Calculated properties

Q: What does r²SCAN+U give for KNpO$_2$(CO$_3$) (space group No. 194)?
A: The 2p orbital population per C atom (occupied states) is 1.4, the centroid of the occupied C 2p PDOS (E$_{VBM}$ = 0) is -7.48 eV, the 2p orbital population per O atom (occupied states) is 4.5 and the centroid of the occupied O 2p PDOS (E$_{VBM}$ = 0) is -4.01 eV.